DFT results

- a free-standing (001) film of 6 cation layers cut from polar orthorhombic (Pca21) HfO2, polar axis c, 1×2 cell, with 2 × (OH⁻ added on the positive face and H⁺ added on the negative face), doped with 1 Ta for Hf and 1 N for O per 52 Å² cell, dopants in the outermost cation layer at the polarization's positive face: PBEsol on r2SCAN+rVV10 geometries (remark: the same calculation in r2SCAN+rVV10 missed its lab check; includes a lasting rearrangement of the host) segregation energy from the film's middle (negative if favorable) -1.109 eV per Ta